First-principles data

At the DFT-HSE06 level, Cs2RbBr3 [Immm] shows a calculated band gap of 5.53 eV.